compound	space group	case	theory	remark	result
ordered Sc0.25Ga0.5Al0.25N	#115	-1% (110) biaxial strain	optB88-vdW	-	calculated minimum direct band gap 2.500 eV
Cu2PdZn3	#123	-	DFT-HSE06	-	volume per atom 13.5 Å^3/atom
Al5N2P2As	#160	-	MACE-MPA-0 (machine-learned potential)	-	lowest q = 0 optical phonon frequency ν_opt (minus sign if imaginary) 53.96 1/cm
HgAl4As4Se	#160	-	PET-OMAD-S+D3(BJ) (machine-learned potential)	-	volume per atom 23.1 Å^3/atom
In2Cu	C2/c	-	HSE12	-	calculated Eg 0.00 eV
Al4NAs2Sb	#82	-	DFT (LDA)	doubtful: it includes the strain energy of another functional's geometry	enthalpy of formation -0.50 eV/atom
PbCd5Te5S	#146	-	DFT-PBEsol	-	enthalpy of formation -0.34 eV/atom
Sc3Se2P2	C2/m	-	optB88-vdW	doubtful: it includes the strain energy of another functional's geometry	enthalpy of formation -1.45 eV/atom
strontium zinc oxide	#152	-	r2SCAN+D3(BJ)	-	electron effective mass m* 0.38 m_0
PbBi2O4	#166	-	r2SCAN+rVV10	-	hole effective mass mh* harmonically averaged over directions 1.620 m_0
WMnNiAl	#216	+1.5% [001]/[110] shear strain	DFT-HSE06	-	calculated Eg 0.00 eV
Sn3S2Se4	#164	-	rVV10	-	lowest q = 0 optical phonon frequency ν_opt (minus sign if imaginary) 20.74 1/cm